Computed values

* silicon-rich amorphous SiN:H containing 13 at.% hydrogen (modeled as Si52N56H16), reaction Si-N + HBr → Si-Br + H-N of one molecule with one Si-N bond, at one 1.82 Å bond picked as typical, with the attacked Si bonded to 3 N and 1 Si, and the leaving N to 3 Si at angles of 104° and 113° to the bond, in the product: r2SCAN+rVV10 (remark: the glass is a bond-switching model; the molecule falls apart with no barrier; the attacked bond doesn't fully break) distance from the attacked Si to the leaving N 2.02 Å, distance from the attacked Si to the molecule's Br 2.47 Å, distance from the molecule's Br to the transferred H 2.45 Å, distance from the leaving N to the transferred H 1.04 Å